Computed values

compound; symmetry; system; theory; remark; result
Cs2Y2S3Te; P3m1; (11-20) surface, 4.1 Å film; r2SCAN meta-GGA; -; calculated band gap 2.8 eV
K3NbO2SeS; Cm; -; rMS-RPBEl; doubtful: the cell and its end members may not have kept one structure; mixing enthalpy with respect to Fmm2 K3NbO2S2 and Fmm2 K3NbO2Se2 -0.283 meV atom⁻¹
CaPtAl; P-62m; -; DFT (PBEsol); -; bulk modulus K 94 GPa
Rb2PBr5; -; film, in (100) orientation,, thickness t ≈ 12 Å (ordered-cell indices), I substitution at the outermost Br sites; HSE12s; -; calculated minimum direct band gap 2.889 eV